crystal, case, theory, remark, result
Ti at the Σ9 symmetric tilt boundary with GB plane (114) and tilt axis [1-10] in bcc Mo, one segregated atom for every 0.84 nm² of boundary, RPBE, only its sign in r2SCAN was checked against measurements, "Rice-Wang ΔW_sep per solute, most favorable free-surface site on either side of the fracture (< 0 embrittling) 0.13 eV"
C substitution for Si at the Σ11 (113)[1-10] symmetric tilt GB in fluorite NiSi2, one segregated atom for every 0.72 nm² of boundary, RPBE, not checked against measurements, "Rice-Wang change in cleavage work per impurity atom (negative when embrittling), impurity left in place on cleavage 0.62 eV"
N at the Cu(111)/bcc Ta(110) coincidence interface, "one solute per 0.78 nm² of interface, lattice-matched at 14:10 surface cells with a 10.2° twist, mismatch strain of 3.1% and -2.7% taken up by Ta", PBEsol, "the same calculation in r2SCAN missed its lab check; an idealized interface, with no sites tried inside the Ta; the conductor would break within itself first", "Rice-Wang ΔW_sep per solute, solute retained on the cleaved Cu surface (< 0 embrittling) 3.75 eV"
Cl in place of Co at the CoSi(001) (B20) / TiN(111) (Ti-terminated) coincidence interface, "area per solute 1.15 nm², supercell with 6:15 surface cells, rotation angle 0°, in-plane strains in TiN of 1.5% and -2.4%", r2SCAN, "this method missed its lab check; an idealized interface, with no sites tried inside the TiN; the host has moments that may be an artifact; the interface was relaxed in a higher electronic state; the conductor would break within itself first", "Rice-Wang strengthening energy per solute atom (positive = strengthening, negative = embrittling), solute remaining on the TiN surface -5.44 eV; change in ideal work of separation per unit area on solute segregation, solute remaining on the TiN surface -0.76 J/m^2"
hcp-Ru STGB (10-11)[1-210] with B solute, one segregated atom for every 0.66 nm² of boundary, PBEsol, only its sign in r2SCAN was checked against measurements, "Rice-Wang ΔW_sep per solute, most favorable free-surface site on either side of the fracture (< 0 embrittling) -1.74 eV"
B substituting for Si at the coincidence interface of tetragonal WSi2(110) with Ti-terminated TiN(111), "one solute atom per 0.71 nm², matched at 4:9 surface cells, rotated by 0.2°, TiN strained by 1.2% and 0.4%", RPBE, "the same calculation in r2SCAN missed its lab check; an idealized interface, with no sites tried inside the TiN; the conductor would break within itself first", "Rice-Wang strengthening energy per solute atom (positive = strengthening, negative = embrittling), solute remaining on the WSi2 surface 0.71 eV"
C at the coincidence-site interface joining Mo(001) to TiN(001), "area per solute 0.79 nm², supercell with 8:9 surface cells, rotation angle 45°, in-plane strains in TiN of -0.7% and -0.7%", PBEsol, "the same calculation in r2SCAN missed its lab check; an idealized interface, with no sites tried inside the TiN", "Rice-Wang ΔW_sep per solute, solute retained on the cleaved Mo surface (< 0 embrittling) -0.37 eV"
S at the Σ17 (410)[001] symmetric tilt grain boundary in fcc Cu, one solute atom per 0.79 nm², RPBE, only its sign in r2SCAN was checked against measurements, "Rice-Wang change in cleavage work per impurity atom (negative when embrittling), impurity left in place on cleavage -1.55 eV"
S substituting for Ti at the metastable form of the coincidence interface of C54 TiSi2(001) with N-terminated TiN(111), "1 solute per 1.38 nm², 7:19 surface-cell coincidence, twist 4.2°, TiN strain -3.1% and -3.6%, axes set so that a < b < c", PBEsol, "the same calculation in r2SCAN missed its lab check; an idealized interface, with no sites tried inside the TiN; the clean interface may be only metastable; the fracture surfaces are metastable; the conductor would break within itself first", "Rice-Wang strengthening energy per solute atom (positive = strengthening, negative = embrittling), solute remaining on the TiSi2 surface -5.24 eV"
Ti on the Si site at the (011) twin boundary in MnP-type NiSi, one segregated atom for every 0.66 nm² of boundary, RPBE, not checked against measurements, "Rice-Wang ΔW_sep per solute, most favorable free-surface site on either side of the fracture (< 0 embrittling) -0.22 eV"
substitutional Cl on Cu sites at the (112)[1-10] symmetric tilt grain boundary of θ-phase CuAl2, one segregated atom for every 0.83 nm² of boundary, RPBE, not checked against measurements; the fracture surfaces are metastable, "Rice-Wang ΔW_sep per solute, most favorable free-surface site on either side of the fracture (< 0 embrittling) -3.04 eV"
P_Al substitutional defect at the Σ3 (112)[1-10] symmetric tilt GB in Al3Sc (L1_2), one segregated atom for every 1.64 nm² of boundary, r2SCAN, not checked against measurements; the host has moments that may be an artifact; the cut leaves faces that lie above the crystal's plain ones, "Rice-Wang change in cleavage work per impurity atom (negative when embrittling), impurity left in place on cleavage -0.48 eV; areal change in separation energy caused by the solute, with no solute rearrangement to other sites on the fracture surface -0.05 J/m^2; energy to transfer the solute from a substitutional site in bulk Al3Sc to the free-surface site where cleavage leaves it -1.70 eV"
"S-segregated Mo(110)/3C-SiC(111) coincidence interface, Si-terminated", "area per solute 0.84 nm², supercell with 6:5 surface cells, rotation angle 19.5°, in-plane strains in SiC of 2.3% and 0.2%", r2SCAN, "this method missed its lab check; an idealized interface, with no sites tried inside the SiC; includes a transfer of charge that parted faces wouldn't have", "Rice-Wang strengthening energy per solute atom (positive = strengthening, negative = embrittling), solute remaining on the SiC surface -1.67 eV; change in ideal work of separation per unit area on solute segregation, solute remaining on the SiC surface -0.32 J/m^2"
hcp-Ti STGB (11-21)[1-100] with Cd solute, one segregated atom for every 0.74 nm² of boundary, PBEsol, only its sign in r2SCAN was checked against measurements; the host has moments that may be an artifact, "Rice-Wang change in cleavage work per impurity atom (negative when embrittling), impurity left in place on cleavage -0.92 eV"
H at the Σ5 (001) twist grain boundary in fcc Rh, one solute atom per 0.72 nm², PBEsol, only its sign in r2SCAN was checked against measurements, "Rice-Wang ΔW_sep per solute, most favorable free-surface site on either side of the fracture (< 0 embrittling) -0.51 eV"
chlorine at the coincidence-lattice interface of iridium (111) with the nitrogen-terminated (111) face of TiN, "area per solute 1.02 nm², supercell with 16:13 surface cells, rotation angle 13.9°, in-plane strains in TiN of 0.8% and 0.8%", RPBE, "the same calculation in r2SCAN missed its lab check; an idealized interface, with no sites tried inside the TiN", "Rice-Wang strengthening energy per solute atom (positive = strengthening, negative = embrittling), solute remaining on the TiN surface -2.53 eV"
P substituting for Co at the coincidence interface of Si-terminated CoSi2(111) with N-terminated WC-type TaN(0001), "one solute atom per 0.86 nm², matched at 7:12 surface cells, rotated by 10.9°, TaN strained by -2.2% and -2.2%", PBEsol, "the same calculation in r2SCAN missed its lab check; an idealized interface, with no sites tried inside the TaN; a lower structure may exist; the clean interface may be only metastable; the conductor would break within itself first; the fracture surfaces are metastable", "Rice-Wang strengthening energy per solute atom (positive = strengthening, negative = embrittling), solute remaining on the CoSi2 surface -0.95 eV"
hydrogen solute at the Σ7 CSL symmetric tilt boundary (321)[-111] in fcc iridium, one segregated atom for every 0.83 nm² of boundary, PBEsol, only its sign in r2SCAN was checked against measurements, "Rice-Wang ΔW_sep per solute, most favorable free-surface site on either side of the fracture (< 0 embrittling) -1.05 eV"
sulfur on Ru sites in the RuAl(110) / Ti-terminated TiN(111) coincidence interface, "area per solute 1.64 nm², supercell with 13:21 surface cells, rotation angle 11.3°, in-plane strains in TiN of 1.7% and -1.2%", r2SCAN, "this method missed its lab check; an idealized interface, with no sites tried inside the TiN; the conductor would break within itself first", "Rice-Wang strengthening energy per solute atom (positive = strengthening, negative = embrittling), solute remaining on the TiN surface -3.40 eV; change in ideal work of separation per unit area on solute segregation, solute remaining on the TiN surface -0.33 J/m^2"
N at the coincidence interface of Ru(0001) with Ta-terminated WC-type TaN(0001), "one solute atom per 1.01 nm², matched at 16:13 surface cells, rotated by 13.9°, TaN strained by 2.2% and 2.2%", r2SCAN, "this method missed its lab check; an idealized interface, with no sites tried inside the TaN; the host has moments that may be an artifact; the conductor would break within itself first", "Rice-Wang ΔW_sep per solute, solute retained on the cleaved Ru surface (< 0 embrittling) 0.02 eV; change in the Griffith work of interfacial separation due to the solute (solute on the Ru fracture surface) 0.00 J/m^2"
Th at the coincidence interface of Ir(111) with Ti(0001), "one solute atom per 1.02 nm², matched at 16:13 surface cells, rotated by 13.9°, Ti strained by 2.7% and 2.7%", PBEsol, "the same calculation in r2SCAN missed its lab check; an idealized interface, with no sites tried inside the Ti; the interface's composition is only metastable; a lower structure may exist; the conductor would break within itself first", "Rice-Wang ΔW_sep per solute, solute retained on the cleaved Ir surface (< 0 embrittling) -3.35 eV"
interstitial B at the coincidence interface of C54 TiSi2(001) with Si-terminated 3C-SiC(111), "one solute atom per 0.59 nm², matched at 3:7 surface cells, rotated by 10.7°, SiC strained by 1.6% and 1%, with a the shortest axis and c the longest", PBEsol, "the same calculation in r2SCAN missed its lab check; an idealized interface, with no sites tried inside the SiC; a lower, rearranged form isn't counted; includes a transfer of charge that parted faces wouldn't have", "Rice-Wang strengthening energy per solute atom (positive = strengthening, negative = embrittling), solute remaining on the SiC surface -1.12 eV"
interstitial N at the coincidence interface of NiAl(110) with bcc Ta(110), "one solute per 0.70 nm² of interface, lattice-matched at 2:3 surface cells with a 0° twist, mismatch strain of 0.1% and 0.1% taken up by Ta", RPBE, "the same calculation in r2SCAN missed its lab check; an idealized interface, with no sites tried inside the Ta; the conductor would break within itself first", "Rice-Wang strengthening energy per solute atom (positive = strengthening, negative = embrittling), solute remaining on the NiAl surface 2.24 eV"
Zr at the Cu(111)/3C-SiC(111) coincidence interface with Si-terminated SiC, "area per solute 0.72 nm², supercell with 13:9 surface cells, rotation angle 13.9°, in-plane strains in SiC of -1.4% and -1.4%", r2SCAN, "this method missed its lab check; an idealized interface, with no sites tried inside the SiC; the conductor would break within itself first; includes a transfer of charge that parted faces wouldn't have", "Rice-Wang strengthening energy per solute atom (positive = strengthening, negative = embrittling), solute remaining on the SiC surface 0.44 eV; change in ideal work of separation per unit area on solute segregation, solute remaining on the SiC surface 0.10 J/m^2"
H at the Rh(111)/bcc Ta(110) coincidence interface, "one solute per 0.75 nm² of interface, lattice-matched at 6:5 surface cells with a 19.5° twist, mismatch strain of -0.4% and -2.4% taken up by Ta", PBEsol, "the same calculation in r2SCAN missed its lab check; an idealized interface, with no sites tried inside the Ta; the conductor would break within itself first", "Rice-Wang ΔW_sep per solute, solute retained on the cleaved Ta surface (< 0 embrittling) -1.03 eV"
Mo_Ni at the Σ3 (112)[1-10] STGB in CsCl-type NiAl, one segregated atom for every 0.80 nm² of boundary, PBEsol, not checked against measurements, "Rice-Wang ΔW_sep per solute, most favorable free-surface site on either side of the fracture (< 0 embrittling) 0.13 eV"
B impurity at the coincidence interface of (110)-oriented Mo and (0001)-oriented Ru, "one solute per 1.05 nm² of interface, lattice-matched at 15:16 surface cells with a 24.7° twist, mismatch strain of 3% and 0.9% taken up by Ru", PBEsol, "the same calculation in r2SCAN missed its lab check; an idealized interface, with no sites tried inside the Ru", "Rice-Wang ΔW_sep per solute, solute retained on the cleaved Mo surface (< 0 embrittling) 0.32 eV"